We ran PW91 on rhombohedral TlInF6 (thallium indium fluoride) (R-3, no. 148) and found that its alloy formation enthalpy from the R-3c parent compounds InF3 and TlF3 is 3.609 meV per atom.